DFT results

| crystal | space group | case | experiment | method | remark | result |
|---|---|---|---|---|---|---|
| pristine tungsten (110) substrate | - | O atom (bonded to C, and to 2 W of the surface) of intact adsorbed butanal, coverage 0.88 per nm² | - | RPBE ΔSCF on r2SCAN+rVV10 geometries | its lab check passed, but had no case like this | core-level O 1s binding energy (from the Fermi level, calibrated to one measured line) 531.50 eV |
| indium zinc oxide (amorphous, 1 In per 5 Zn) | - | In atom (bonded to 5 O; to 6 O without the defect; 2.53 Å from the defect) at an O vacancy (charge 0; the missing O was bonded to 1 In and 3 Zn; nearest metals Zn at 1.5 Å, Zn at 2.0 Å, Zn at 2.4 Å, In at 2.5 Å and Zn at 3.1 Å) | - | LAK on r2SCAN geometries | such values missed their lab check, which had only other elements; a learned potential made the glass | quadrupole coupling C_Q of ¹¹⁵In 230 MHz |
| manganese replacing aluminum at a Σ5 (210)[001] symmetrical tilt boundary in CsCl-structured RuAl | - | 0.84 solute atoms per nm² | - | RPBE | not checked against measurements | segregation energy from the same sort of site in bulk RuAl (negative if bound) (most stable site) -0.01 eV |
| α-quartz germanium oxide | P3121 | Au(i) defect | - | HSE06 | a lower state may be missing; the carriers may be the host's own; a charge may not be stable; this method missed its lab check | highest stable charge 3 e |
| Si(OH)3-NHSi(OH)3 + HO2⁻ (O-O intact) in aqueous solution, Si-N bond cleavage (silicon nitride cluster model) | - | 3 further explicit waters, etchant at 1 mol/L, associative path | - | ωB97M-V/C-PCM//B3LYP-D4 | this method missed its lab check | Gibbs energy of the product complex relative to the separated reactants (25 °C) -52.5 kJ/mol |
| α-cristobalite SiO2(101) with 4.9 single silanols per nm² | - | band of the O-H stretch of hydrogen-bonded OH bonded to Si (one mode per cell) at the reacting site after the step O-MoCl3(OH)* + H2O → O-MoCl2(OH)2* + HCl (earlier: MoCl5 binds at O-H and loses Cl as HCl, then H2O replaces the grafted group's Cl with OH, releasing HCl), 1.6 nm² cell | - | PBEsol | not checked against measurements; the product may have lower forms | infrared intensity (per cell, field normal to the surface) 210 km/mol |
| 2H-MoS2 | P63/mmc | Sn on S's site | - | HSE06 | - | transition level below conduction band (0/-1) 0.73 eV; transition level below conduction band (-1/-2) 0.33 eV |
| Cl on O's site in amorphous Ga-Zn oxide (Ga:Zn = 1:2) | - | at an O site originally bonded to Ga at 1.83 Å, Ga at 1.85 Å, Zn at 1.99 Å | - | HSE06 | a learned potential made the glass; not checked against measurements; one site in one model; includes a lasting rearrangement of the glass | Fermi level, counted upwards from the conduction band minimum, at which the ion takes two electrons and parts into a neutral O vacancy and a distant ion (charge +1) 0.14 eV |
| CH3CH2OH(ad) → CH3CH2O(ad) + H(ad) on EtCp/Rh(111) (EtCp precoverage 1.9 × 10¹⁴ cm⁻²) | - | 1.57 nm² cell | - | rev-vdW-DF2 | this method missed its lab check on clean surfaces' barriers; any barrier to entering the layer is left out | energy of the transition state relative to the gas-phase reactant 0.05 eV |
| Ta diffusion along the Σ7 (21-30)[0001] symmetric tilt grain boundary in hcp Ru | - | - | - | RPBE | the same calculation in r2SCAN missed its lab check; may depend on the cell's width | activation energy including any defect formation (along [0001]) 3.23 eV; activation energy in the easiest direction minus the bulk's -1.51 eV; activation energy in the easiest direction minus the bulk's, plus the segregation energy -2.48 eV |
| uncovered InP(110) surface | - | reaction SiH3(NiPr2) → SiH3* + NiPr2* (dissociative adsorption), 1.47 nm² cell | - | RPBE//r2SCAN+rVV10 | not checked against measurements | adsorption energy before reaction (negative if bound) 0.72 eV; reaction energy (from the separated reactants to the product) 1.02 eV; reaction energy (from the separated reactants to the product, at the best site found) 0.84 eV |
| Al3Ni2 | P-3m1 | D513 structure | a = 4.036, c = 4.897 Å (D5_13) | PBEsol | - | lattice constant a 4.004 Å; lattice constant c 4.864 Å |
| amorphous In-Ga-Zn-O (In:Ga:Zn = 3:1:2) | - | O atom (bonded to 3 In and 1 Zn; 3.70 Å from the defect) at an O vacancy (charge +2; the missing O was bonded to 2 In, 1 Ga and 1 Zn; nearest metals In at 2.0 Å, Ga at 2.1 Å, In at 2.6 Å, Zn at 2.8 Å and Zn at 3.2 Å) | - | LAK on r2SCAN geometries | such values missed their lab check; a learned potential made the glass; includes a lasting rearrangement of the glass | quadrupole coupling C_Q of ¹⁷O 1.56 MHz |
| magnesia | - | Bi(Mg) defect | - | DD-RSH-CAM | spin-orbit coupling matters here, and is left out; a charge may not be stable; the host's gap may be too wide | transition level above valence band (-1/-2) 7.77 eV; transition level below conduction band (-1/-2) 0.75 eV; transition level above valence band (-2/-3) 7.96 eV; transition level below conduction band (-2/-3) 0.57 eV |
| dangling bond on a Ge atom back-bonded to two Ge and one Si, near the interface between SiO2 and unstrained Si0.25Ge0.75(001) | - | 0.5 Å into the Si0.25Ge0.75 from interface 2, total charge 0, reaction: Ge-H → bare Ge + H on a nearby anion | - | r²SCAN | one path at one site in one model; the same calculation in HSE06 missed its lab check | forward barrier 2.67 eV; reverse barrier 0.76 eV; reaction energy (final less initial state) 1.91 eV |
| β-gallia | C2/m | H(i)–O(i) center, net spin 1 μB at charge 0 and 0 μB at charge -1, in a metastable form at charge 0 | - | HSE06 | one charge is never the lowest (negative U); such energies were too low in their lab check | vertical emission energy if radiative (electron capture at charge 0) 0.07 eV; vertical photoionization energy (electron release from charge -1) 3.88 eV |
| C on Si's site with added H near the interface of pseudomorphic Si0.75Ge0.25 on Si(001) | - | 3.4 Å into the Si from interface 1 | - | HISS | one site in one model; the same calculation in HSE06 missed its lab check | transition level above valence band of Si0.75Ge0.25 (+1/0) 0.05 eV; transition level above valence band of Si0.75Ge0.25 (0/-1) 1.09 eV |
| Ru substituting for Sc at the coincidence interface of Al3Sc(111) with N-terminated WC-type TaN(0001) | - | one solute atom per 0.87 nm², matched at 1:4 surface cells, rotated by 0°, TaN strained by -1.6% and -1.6% | - | PBEsol | not checked against measurements; an idealized interface, with no sites tried inside the TaN | segregation energy from a substitutional site in bulk Al3Sc (negative if bound) (most stable site) -0.47 eV |
| silicon | - | Pt(Si)–F(i) center, net spin 1 μB at charge 0 and 0 μB at charge -1, in a metastable form at charge -1 | - | DD-r2SCAN | such barriers missed their lab check, and real ones can be far lower | Marcus capture barrier (electron capture at charge 0) 0.00 eV; Marcus capture barrier (hole capture at charge -1) 1.37 eV |
| amorphous Ga-Zn oxide (Ga:Zn = 1:1) | - | O atom (bonded to 1 Ga and 2 Zn; 3.52 Å from the defect) at an O vacancy (charge 0; the missing O was bonded to 1 Ga and 3 Zn; nearest metals Zn at 1.6 Å, Ga at 1.6 Å, Zn at 1.8 Å, Ga at 3.0 Å and Zn at 3.0 Å) | - | r²SCAN | such values missed their lab check; a learned potential made the glass | quadrupole coupling C_Q of ¹⁷O 4.75 MHz; field-gradient asymmetry η 0.21 |
| perovskite CaTiO3 with 1 Ti substituting for Ca and 1 Ca vacancy per 8 formula units | - | lowest arrangement found, stress-free, space group Pmm2, pseudocubic axes a ≤ b ≤ c | - | r2SCAN+rVV10 | not checked against measurements; the perovskite cell's tilts and polarity may come from its cation order | mean bond angle at the anions that join octahedra 149.7 degrees |
| heavily zinc-doped BAs (F-43m, 2.3×10²¹ dopant atoms/cm³ on 6.25% of the boron sites) | - | periodic array of neutral dopants, at the undoped r2SCAN lattice, no spin-orbit coupling | - | TASK on r2SCAN geometries | not checked against measurements | number of free holes per dopant 1 |
| an O vacancy with added H near the interface of Al2O3 on Ge(001) | - | 0.4 Å into the amorphous Al2O3 from interface 1, the upper (001) face of Ge against Al2O3 | - | HSE06 | one site in one model; its rebonding leaves an atom further out short of a bond; this method missed its lab check | isotropic Ge-73 hyperfine coupling of the atom with the most spin (charge state 0) -133.5 MHz |
| a-Al2O3/a-InGaZnO4 stack | - | O vacancy with added S (charge +6; 2.3 Å into the amorphous InGaZnO4 from the interface; nearest its centre are S at 0.0 Å, O at 1.5 Å and O at 1.5 Å) in a stack | - | PBEsol on HSE06 geometries | atoms' shifts narrowly missed their lab check; one small model of the interface; includes a wider rearrangement of the stack; an unsure alignment; atoms move off their sites; the passivant doesn't stay bonded at the defect | initial-state O 1s binding-energy shift caused by the defect (one atom 1.5 Å from the defect's centre, the lower in value of 2 sorts there) 1.69 eV; initial-state O 1s binding-energy shift caused by the defect (one atom 1.5 Å from the defect's centre, the higher in value of 2 sorts there) 2.15 eV; initial-state O 1s binding-energy shift caused by the defect (one atom 1.6 Å from the defect's centre) 2.84 eV; initial-state O 1s binding-energy shift caused by the defect (one atom 2.7 Å from the defect's centre, the lower in value of 2 sorts there) 0.75 eV; initial-state O 1s binding-energy shift caused by the defect (one atom 2.7 Å from the defect's centre, the higher in value of 2 sorts there) 0.92 eV; initial-state Zn 2p binding-energy shift caused by the defect (one atom 2.7 Å from the defect's centre) 1.38 eV |